B₂₄C₄MgYb (space group Imm2), temperature: 300 by r2SCAN => lattice thermal conductivity along the c axis at 300 K (BTE, r2SCAN) 37.65 W/m-K
O₈Sn₃Zr (space group Pmmm), temperature: 300 by r2SCAN => lattice thermal conductivity along the c axis at 300 K (BTE, r2SCAN) 42.06 W/m-K
CHf₂N₄ (space group P-3m1), temperature: 300 by r2SCAN => lattice thermal conductivity along the c axis at 300 K (BTE, r2SCAN) 3.01 W/m-K
Tl2Ga3Al3Te10 (space group R32), temperature: 300 by r2SCAN => lattice thermal conductivity along the c axis at 300 K (BTE, r2SCAN) 0.62 W/m-K
ZnBe4Te4Se (space group R3m), temperature: 300 by r2SCAN => lattice thermal conductivity along the c axis at 300 K (BTE, r2SCAN) 16.97 W/m-K
AlLu₅O₁₂Te (space group C2), temperature: 300 by r2SCAN => lattice thermal conductivity along the c axis at 300 K (BTE, r2SCAN) 8.80 W/m-K
Al3Si9O3N13 (space group P63/m), temperature: 300, grain: 20 by r2SCAN => lattice thermal conductivity along the c axis at 300 K (BTE, r2SCAN) 137.85 W/m-K
Mg5Bi2Sb8 (space group I4122), temperature: 300 by r2SCAN+rVV10 => lattice thermal conductivity along the c axis at 300 K (BTE, r2SCAN) 1.80 W/m-K